| compound | symmetry | theory | average volume per atom [Å^3/atom] |
|---|---|---|---|
| Fe₄CoGa | P4/mmm, #123 | DFT (r2SCAN) | 11.9 |